Computed values

| compound | space group | method | heat of formation [eV/atom] |
|---|---|---|---|
| BeGaBO₄ | I-4, No. 82 | r2SCAN | -2.44 |